First-principles data

CHCHCHC/Co(0001) adsorption system by rev-vdW-DF2 → shortest C–Co bond length between adsorbate and surface 1.82 angstrom, max. C-C bond length (adsorbate) 1.45 angstrom, max. C-H bond length (adsorbate) 1.14 angstrom
CH3CH(CH3)NCCHNC(CH)CH3 adsorbed on Al/Co-terminated CoAl(110) by rev-vdW-DF2 (remark: the program warned about an electronic state) → shortest C–Co bond length between adsorbate and surface 1.88 angstrom, shortest C–Al bond length between adsorbate and surface 2.26 angstrom, shortest N–Al bond length between adsorbate and surface 1.99 angstrom, shortest N–Co bond length between adsorbate and surface 2.05 angstrom, max. C-C bond length (adsorbate) 1.53 angstrom, max. C-N bond length (adsorbate) 1.49 angstrom